Calculated properties

| crystal | space group | system | theory | remark | electron affinity [eV] | experiment |
|---|---|---|---|---|---|---|
| (010) orthorhombic FrPbBi surface | Imm2 | 10.8 Å slab | HSE06 hybrid DFT | - | 2.59 | - |
| monoclinic VPt<sub>2</sub>SSe<sub>5</sub> | Cm | two-dimensional crystal, 1-layer slab | r2SCAN+D3(BJ) | doubtful | 5.01 | - |
| BaCaZnAs2 | Cmc21 | (110) surface, 8.4 Å film | DFT (PBEsol) | - | 1.91 | - |
| (11-20) trigonal InAlAsSb surface | P3m1 | 6.5 Å slab | WC | - | 4.29 | - |
| Cs2NbSeCl5 | I4mm | (100) surface, 14.6 Å film | r2SCAN meta-GGA | - | 4.61 | - |
| Pb5Sn2S7 | P-1 | (010) surface, 13.0 Å film | HSE06 hybrid DFT | - | 3.20 | - |
| AgInZrTe3 | P21/m | (010) surface, 8.2 Å film | DFT-LDA | - | 4.52 | - |
| (100) tetragonal CdZn<sub>4</sub>S<sub>4</sub>Se surface | I-4m2 | 7.8 Å slab | MS-B86bl | - | 3.47 | - |
| (11-20) trigonal NaAg<sub>2</sub>TlSe<sub>2</sub> surface | P-3m1 | 4.5 Å slab | MS1 | - | 2.88 | - |
| (10-10) trigonal CsK<sub>2</sub>At<sub>3</sub> surface | P-3m1 | 18.1 Å slab | r2SCAN meta-GGA | - | 1.86 | - |
| (11-20) trigonal lanthanum lutetium oxide surface | P3m1 | 7.5 Å slab | DFT-LDA | - | 1.71 | - |
| (010) monoclinic CdSnAsSb surface | Cc | 4.5 Å slab | HLE16 | - | 4.94 | - |
| trigonal germanium telluride | P3m1 | two-dimensional crystal, 1-layer slab | HSE06 hybrid DFT | doubtful | 3.38 | GeTe (R3m): electron affinity = 4.2 eV (2e+20 carriers per cm³, from Al-Al2O3-GeTe junction, tunnelling) |
| cubic lithium hexahydridoplatinate(IV) | Fm-3m | (111) surface, 11.4 Å slab | HISS | - | 2.52 | - |
| InGaAl2P2Sb2 | Cm | (010) surface, 8.3 Å film | DFT (PBEsol) | - | 3.87 | - |
| (010) orthorhombic Ga<sub>2</sub>Al<sub>3</sub>P<sub>3</sub>Sb<sub>2</sub> surface | Imm2 | 10.1 Å slab | TASK | - | 4.07 | - |
| (010) orthorhombic silver aluminum sulfide surface | Pna2<sub>1</sub> | 3.9 Å slab | HSE06 hybrid DFT | - | 3.12 | - |
| (100) orthorhombic LaSeCl surface | Pnma | 15.0 Å slab | r2SCAN meta-GGA | - | 4.40 | - |
| rhombohedral YInSe<sub>3</sub> | R3m | two-dimensional crystal, 1-layer slab | rev-vdW-DF2 | doubtful | 4.70 | - |
| (110) half-Heusler VRuSb surface | - | 8.4 Å slab | HISS | - | 4.00 | - |
| (100) orthorhombic B<sub>2</sub>NP surface | Pmn2<sub>1</sub> | 12.9 Å slab | HISS | - | 3.42 | - |
| YScIn2N4 | P4mm | (110) surface, 4.7 Å film | DFT-LDA | - | 3.55 | - |
| (11-20) rhombohedral NaLuSe<sub>2</sub> surface | R-3m | 10.0 Å slab | HSE12 | - | 2.49 | - |
| germanium monoxide | - | two-dimensional crystal | r2SCAN+SOC | - | 2.90 | - |